DFT results

According to PET-OMAD-S (machine-learned potential), PbCd4Se5 [I-4, No. 82] has a lowest optical phonon frequency at Γ (imaginary shown as negative) of 31.86 cm^-1.
According to MACE-MPA-0 (machine-learned potential), CaLa2PbO6 [R-3] has a lowest optical phonon frequency at Γ (imaginary shown as negative) of 103.5 cm^-1.
According to rVV10, C6H8Br2N2Ni [P2/c, No. 13] has a lowest optical phonon frequency at Γ (imaginary shown as negative) of 18.03 cm^-1.
According to MACE-MPA-0 (machine-learned potential), NiCu6 [Fmmm] has a lowest optical phonon frequency at Γ (imaginary shown as negative) of -58.67 cm^-1.